Simulation summary

With HSE06, we obtain for the Cl_O defect in a-In-Ga-O (In/Ga = 1/5) (at an O site originally bonded to Ga at 1.89 Å, Ga at 1.93 Å, Ga at 2.06 Å, Ga at 2.28 Å) (remark: a learned potential made the glass; not checked against measurements; one site in one model; includes a lasting rearrangement of the glass; a lower form of another sort isn't counted) a Fermi level, counted upwards from the conduction band minimum, at which the ion takes two electrons and parts into a neutral O vacancy and a distant ion (charge +1) of 0.10 eV.
Calculations on Cl on O's site in amorphous InGaZnO4 (cooled at 270 K/ps) (at an O site originally bonded to Ga at 1.82 Å, In at 2.14 Å, In at 2.32 Å) with HSE06 (remark: a learned potential made the glass; not checked against measurements; one site in one model; includes a lasting rearrangement of the glass) yield a Fermi level, counted upwards from the conduction band minimum, at which the ion takes two electrons and parts into a neutral O vacancy and a distant ion (charge +1) of 0.42 eV.
With HSE06, we obtain for F on O's site in amorphous In-Ga-Zn oxide (In:Ga:Zn = 4:2:3) (at an O site originally bonded to Ga at 1.80 Å, Zn at 1.89 Å, In at 2.14 Å) (remark: a learned potential made the glass; not checked against measurements; one site in one model) a Fermi level, counted upwards from the conduction band minimum, at which the ion takes two electrons and parts into a neutral O vacancy and a distant ion (charge +1) of 0.56 eV.
Calculations on the O-site F dopant in amorphous InGaZnO (In/Ga/Zn = 3/1/2) (at an O site originally bonded to Ga at 1.90 Å, In at 2.04 Å, In at 2.20 Å) with r²SCAN (remark: a learned potential made the glass; not checked against measurements; one site in one model) yield a Fermi level, counted upwards from the conduction band minimum, at which the ion takes two electrons and parts into a neutral O vacancy and a distant ion (charge +1) of 0.87 eV.
Calculations on the F_O defect in a-Ga-Zn-O (Ga/Zn = 1/5) (at an O site originally bonded to Ga at 1.80 Å, Ga at 1.82 Å, Zn at 1.96 Å) with HISS (remark: a learned potential made the glass; not checked against measurements; one site in one model; includes a lasting rearrangement of the glass) yield a Fermi level, counted upwards from the conduction band minimum, at which the ion takes two electrons and parts into a neutral O vacancy and a distant ion (charge +1) of -0.01 eV.
Calculations on F on O's site in amorphous Ga-Zn oxide (Ga:Zn = 1:1) (at an O site originally bonded to Ga at 1.80 Å, Zn at 1.85 Å, Zn at 1.96 Å) with HSE06 (relaxed in HSE06) (remark: a learned potential made the glass; not checked against measurements; one site in one model; includes a lasting rearrangement of the glass) yield a Fermi level, counted upwards from the conduction band minimum, at which the ion takes two electrons and parts into a neutral O vacancy and a distant ion (charge +1) of -0.30 eV.
Calculations on F on O's site in amorphous In-Ga-Zn oxide (In:Ga:Zn = 2:1:3) (at an O site originally bonded to Ga at 1.86 Å, Zn at 1.99 Å, Zn at 2.07 Å, In at 2.24 Å) with HSE06 (relaxed in HSE06) (remark: a learned potential made the glass; not checked against measurements; one site in one model) yield a Fermi level, counted upwards from the conduction band minimum, at which the ion takes two electrons and parts into a neutral O vacancy and a distant ion (charge +1) of 0.00 eV.
With DD-PBE0, we obtain for the O-site F dopant in amorphous InGaZnO (In/Ga/Zn = 1/2/1) (at an O site originally bonded to Zn at 1.93 Å, Zn at 1.94 Å, Zn at 2.01 Å, Ga at 2.02 Å) (remark: a learned potential made the glass; not checked against measurements; one site in one model) a Fermi level, counted upwards from the conduction band minimum, at which the ion takes two electrons and parts into a neutral O vacancy and a distant ion (charge +1) of 0.30 eV.